First-principles data

Within PBE, Zr2GeSiO8 (space group Cmmm) is found to have a calculated minimum direct energy gap of 1.353 eV.